## individual Bi atom on a free-standing 1H-WS2 monolayer in which O occupies one S site of the upper S plane
rev-vdW-DF2 on r2SCAN+rVV10 geometries results
remark: not checked against measurements; assumes that the spin changes freely
Eb(top→bottom) through the sheet, referenced to the landing site: 8.48 eV
energy barrier for penetration through the sheet from below, measured from the landing site: 8.36 eV

## one calcium atom on an unsupported 1H-MoSe2 monolayer with two neighbouring columns of selenium removed
rev-vdW-DF2 on r2SCAN+rVV10 geometries results
remark: not checked against measurements; assumes that the spin changes freely; leaving the opening costs more
out-of-plane migration barrier through the layer from the landing site: 1.41 eV